DFT results

Compound & System & Theory & Local spin population from Voronoi analysis [electrons] \\
\hline
monoclinic HfO$_{2}$ & (Sn$_{Hf}$ + Si$_{Hf}$) complex, charge +1, spin 1/2, about C1 symmetry, nucleus: Sn with 6 O at 1.99 to 2.11 Å, part of the defect, 4.86 Å from the atom with the most spin & r²SCAN on HSE06 geometries & 0.000 \\